Computed values

## ZrMoN2 (space group R-3m)
r²SCAN results
average DOS within approximately ±0.2 eV of the Fermi level: 0.511 states/eV per atom
average v<sub>F</sub>: 4.873 10⁵ m/s

## FePtNi2 (space group Fm-3m)
DFT-LDA results
remark: doubtful: a missing or small moment may come from starting with too little spin, or none
average DOS within approximately ±0.2 eV of the Fermi level: 2.140 states/eV per atom
average v<sub>F</sub>: 1.917 10⁵ m/s

## face-centered cubic tantalum metal
revPBE results
average DOS within approximately ±0.2 eV of the Fermi level: 1.237 states/eV per atom
average v<sub>F</sub>: 5.440 10⁵ m/s

## L1₀-ordered AgAu, +1% uniaxial strain parallel to [100]
GGA-PBE results
average DOS within approximately ±0.2 eV of the Fermi level: 0.285 states/eV per atom
average v<sub>F</sub>: 12.28 10⁵ m/s
E(ε) − E(0): 0.242 meV per atom
uniaxial tensile stress (negative in compression): 0.414 GPa

## NdRh3C (space group Pm-3m), +1.5% biaxial strain in the (001) plane, other dimensions held
GGA-PBE results
remark: doubtful
average DOS within approximately ±0.2 eV of the Fermi level: 4.533 states/eV per atom

## TaSiC<sub>2</sub> (space group P6<sub>3</sub>mc), sheared by +1.8% between the [1-100] and [11-20] axes
GGA-PBEsol results
average DOS within approximately ±0.2 eV of the Fermi level: 0.357 states/eV per atom
E(ε) − E(0): 1.636 meV per atom
τ: 2.388 GPa

## L12 Fe<sub>3</sub>Pt (space group Pm-3m), +2.4% biaxial strain in (001), no Poisson relaxation
r²SCAN results
average DOS within approximately ±0.2 eV of the Fermi level: 0.926 states/eV per atom
average v<sub>F</sub>: 3.053 10⁵ m/s
near-E<sub>F</sub> spin polarization: -78.54 %
largest on-site spin moment: 3.070 μB
experiment: unstrained Fe3Pt (ordered fcc, Pm-3m): ordered moment 2.7 μB (for Fe)

## NiAs-type MoN (space group P63/mmc), -0.75% uniaxial strain along [1-100]
r²SCAN results
average DOS within approximately ±0.2 eV of the Fermi level: 0.443 states/eV per atom
average v<sub>F</sub>: 7.299 10⁵ m/s

## PbSTe, sheet
r²SCAN results
average DOS within approximately ±0.2 eV of the Fermi level: 0.834 states/eV per atom

## Mn<sub>3</sub>CoPdNi (space group P4mm)
GGA-PBE results
average DOS within approximately ±0.2 eV of the Fermi level: 0.483 states/eV per atom
near-E<sub>F</sub> spin polarization: 10.23 %
largest on-site spin moment: 3.731 μB

## Ru<sub>4</sub>HfZrSi<sub>4</sub> (space group P4/mmm)
GGA-PBEsol results
average DOS within approximately ±0.2 eV of the Fermi level: 0.424 states/eV per atom

## B19 WIr, sheared by +3.38% between the [001] and [010] axes
LAK results
average DOS within approximately ±0.2 eV of the Fermi level: 0.577 states/eV per atom
average v<sub>F</sub>: 5.889 10⁵ m/s